Calculated properties

At the LDA level, Ge₂SbGaTe₄Se [P3m1, No. 156] (remark: doubtful: it includes the strain energy of another functional's geometry) shows an excess enthalpy over a mechanical mixture of P3m1 Ge₂SbGaTe₅ and P3m1 Ge₂SbGaSe₅ of 8.563 meV/atom.
At the r2SCAN level, Ge₂SbGaTeSe₄ [P3m1, No. 156] (remark: doubtful: it includes the strain energy of another functional's geometry) shows an excess enthalpy over a mechanical mixture of P3m1 Ge₂SbGaTe₅ and P3m1 Ge₂SbGaSe₅ of 14.86 meV/atom.